Calculated properties

| Crystal | Space group | Case | Functional | Remark | Result | observed |
|---|---|---|---|---|---|---|
| Al4In2As5P | Cm, No. 8 | - | PET-OMat-S (machine-learned potential) | - | aggregate compressional wave velocity V_P 5.140 km s⁻¹; polycrystalline transverse sound velocity 2.910 km s⁻¹; Debye temperature from elastic wave velocities 330.2 K | - |
| manganese aluminum antimonide (Mn2AlSb) | P2_1, No. 4 | (100) surface plane, 14.8 Å film | PBE | - | net magnetization 1.23 μB per atom | - |
| Cr-Fe compound Cr3Fe4 | C2/m, No. 12 | - | MEAM (force field) | - | lowest zone-center optical phonon frequency (negative if imaginary) 168.3 cm-1 | - |
| Pd-Au compound PdAu | R-3m, No. 166 | (11-20) surface plane, 9.9 Å film | PBEsol | - | surface formation energy 1.62 J m-2 | - |
| magnesium zinc oxide (Mg4ZnO5) | R-3m, No. 166 | nitrogen at the oxygen position (N_O) (site 3 of 3), 1 in 20 | PBEsol | - | cell parameter a 2.987 Å; c 36.66 Å; mean dopant-site bond length (CN = 6) 2.111 Å; relative change in volume per atom 0.332 % | - |
| gamma-SnF2(101) surface | P4_12_12, No. 92 | 8.6 Å film | MS2 | - | ionization potential 5.96 eV | - |
| TiNiGeSi(100) surface | Pmn2_1, No. 31 | 7.7 Å film | PBE | - | WF 4.31 eV | - |
| Li4NH | - | (001) surface slab, about 10 Å thick, with Ag for the outermost Li | PBEsol | - | ionization potential 4.80 eV | - |
| ZrSnS2Se2 | - | atomically thin sheet | PBE | - | ionization potential 6.21 eV | - |
| B2CSe | R3m, No. 160 | atomically thin sheet, 2 layers | rev-vdW-DF2 | doubtful | electron affinity χ 3.81 eV | - |
| Fe-W compound Fe3W | Fm-3m, No. 225 | - | MACE-MPA-0 (machine-learned potential) | - | polycrystalline transverse sound velocity 2.561 km s⁻¹; Debye temperature from elastic wave velocities 369.6 K | - |
| TlGa3Ge4Te4 | Cm, No. 8 | atomically thin sheet, 2 layers | HSE06 | doubtful: the step to a band edge, which was taken from another method's bands, may not hold here | electron affinity χ 4.17 eV | - |
| indium gallium aluminum phosphide (InGaAlP3) | Cm, No. 8 | neutral aluminum antisite on the phosphorus site (Al_P) (next to 2 Al, 1 Ga and 1 In), 36-atom cell | PBE0 | doubtful | theoretical widest band gap in the vicinity of the Fermi level 1.286 eV; total spin moment per cell 2 μ_B | - |
| HfZr3CN3 | R3m, No. 160 | sulfur at the nitrogen position (S_N) (site 2 of 3), 1 in 12 | r2SCAN+rVV10 | doubtful: it includes the strain energy of another functional's geometry | ΔE_sub 1.95 eV | - |
| iridium bromide (IrBr3) | C2/m, No. 12 | atomically thin sheet, 1 layer | PBE+D3(BJ) | - | electron affinity χ 3.92 eV | - |
| β-Sn3N4(0001) surface | - | 5.2 Å film | r2SCAN | - | electron affinity χ 5.54 eV | - |
| palladium telluride (PdTe2) | Pa-3, No. 205 | platinum at the palladium position (Pt_Pd), 1 in 8 | AM05 | - | ΔE_sub 0.11 eV | - |
| cristobalite SiO2 | P4_12_12, No. 92 | neutral interstitial hydrogen atom (H_i), 24-atom cell, Si-rich | SevenNet-l3i5 (machine-learned potential) | - | ΔE_f 2.52 eV | - |
| hafnium germanide (Hf3Ge2) | P4/mbm, No. 127 | (100) surface plane, 3.6 Å film | PBEsol | - | mean nearest-neighbour distance 2.734 Å; geometric slab thickness excluding atomic radii 2.057 Å; minimum interatomic distance 2.621 Å | - |
| gallium sulfide (GaS) | R-3m, No. 166 | atomically thin sheet, 1 layer | HSE06@PBE | - | ionization potential 6.81 eV | GaS (P63/mmc): ionisation energy 6.5 eV |
| Na3I2Br | P-6m2, No. 187 | - | r2SCAN+D4 | - | electron band mass 0.31 mₑ | - |
| tantalum arsenide (TaAs) | I4_1md, No. 109 | (100) surface plane, 6.9 Å film | r2SCAN | - | WF 4.87 eV | - |
| palladium nickel germanide (PdNiGe2) | Pmn2_1, No. 31 | (100) surface plane, 5.3 Å film | PBE | - | WF 4.31 eV | - |
| yttrium thorium nitride (Y3ThN4) | Pm-3m, No. 221 | - | LDA | - | theoretical band-gap energy 0.00 eV | - |